Calculated properties

formula, symmetry, theory, off-diagonal share of the lattice thermal conductivity at room temperature from r2SCAN Boltzmann transport [%], max/min LTC anisotropy at room temperature (DFT-r2SCAN + BTE), "κ_lat along the lowest-conductivity axis (T = 300 K, r²SCAN) [W/(m K)]", "average frequency-normalised phonon linewidth at room temperature (Boltzmann transport, r2SCAN) [%]", "lattice thermal conductivity (κxx + κyy + κzz)/3 at room temperature (r2SCAN, BTE) [W/(m K)]"
LiBe2AlS4, P2_1/c, Boltzmann equation in r²SCAN, 1.70, 1.53, 13.4, 0.84, 17.55